DFT results

According to DFT (PBEsol), Au$_6$Cu$_3$Ga$_2$ (P$\bar{1}$) has a ΔE$_f$ of -0.10 eV atom⁻¹.
According to HLE17, Sb on the Co site (6-fold site) in Hf$_4$Co$_7$Ge$_6$ (Im$\bar{3}$m) (1 out of 14) has a DOS within ~0.4 eV of E$_F$ of 0.757 states/eV per atom.
When MnN (θ, tetragonally distorted rocksalt, I4/mmm) is measured, the ordered moment is 3.3 μB (for Mn, 298 K, neutron powder diffraction). According to AM05, MnN (I4/mmm) has a DOS within ~0.4 eV of E$_F$ of 0.561 states/eV per atom and a largest atomic spin magnetic moment of 2.887 μB.
At the GFN1-xTB (tight binding) level, Sn on the C site (site 1 of 3) in Ge$_7$Si$_4$C$_3$ (Cm) (1 out of 9) shows a DOS within ~0.4 eV of E$_F$ of 0.120 states/eV per atom.